{"formula": "Lu2 Sc1 Tl3", "sg": "P4/mmm, No. 123", "xc": "DFT-r2SCAN", "magnetization M [μB/atom]": 0.00}
{"formula": "stannite-type Cu2MnSnS4", "observed": "band gap 1.59 eV (stannite, direct)", "xc": "DFT-HSE06", "electronic band gap at the HSE06 level [eV]": 1.34}
{"formula": "vacancy-ordered double perovskite Cs2PtCl6", "sg": "Fm-3m", "xc": "r2SCAN+rVV10", "magnetization M [μB/atom]": 0.00}
{"formula": "B4 Cu1 Li2 O10 Pb2", "sg": "C2/c, No. 15", "xc": "DFT-HSE06", "computed min. direct gap [eV]": 4.22}